1. Al(Me-amd)I adsorbed on Al-terminated Ni2Al3(10-11), Me-amd: N,N'-dimethylacetamidinate: rev-vdW-DF2 shortest aluminum-aluminum bond from adsorbate to surface 2.52 Å, d_min(N–Al), adsorbate N to surface Al 2.00 Å, d_min(C–Al), adsorbate C to surface Al 2.05 Å, Al–N bond length in the adsorbate 1.95 Å, longest carbon-nitrogen bond length in the adsorbate 1.55 Å, Al–C bond length in the adsorbate 2.50 Å